Simulation summary

CsCd<sub>2</sub>BO<sub>3</sub>BrCl in R3, No. 146
functional: MACE-MPA-0 (machine-learned potential)
ΔH<sub>f</sub>: -1.80 eV atom⁻¹

CuIn<sub>2</sub> in P4/mmm, No. 123
functional: PBEsol
ΔH<sub>f</sub>: 0.08 eV atom⁻¹

tetragonal Heusler Rh<sub>2</sub>FeSb
functional: r2SCAN
DOS within ~0.2 eV of E<sub>F</sub>: 0.531 states/eV per atom
Fermi velocity averaged over the Fermi surface: 4.210 10⁵ m/s
electron spin polarization in an energy window around E<sub>F</sub>: -42.62 %
maximum local spin moment: 3.223 μB

Sc<sub>5</sub>InAlN<sub>7</sub> in R3m, No. 160
functional: PBEsol
reciprocal of the direction-averaged inverse hole effective mass: 0.587 mₑ
Voigt–Reuss–Hill shear modulus: 139.8 GPa
modulus of elasticity (Hill average): 344.2 GPa
stiffness matrix element C11: 419.5 GPa
stiffness matrix element C12: 122.2 GPa

H<sub>6</sub>S<sub>2</sub>IBr in R3m, No. 160
functional: LAK
reciprocal of the direction-averaged inverse hole effective mass: 1.014 mₑ

B19 TiAu in Pmma, No. 51, -3% (100) biaxial strain
functional: PET-OMat-S (machine-learned potential)
min. optical phonon freq. at Γ (imag. as negative): 63.77 cm-1

NbCd<sub>2</sub> in P6/mmm, No. 191
functional: HISS+SOC
volume per atom: 19.3 Å³/atom

NaMgAsO<sub>4</sub> in I-4, No. 82
functional: PBEsol
K<sub>0</sub>: 45 GPa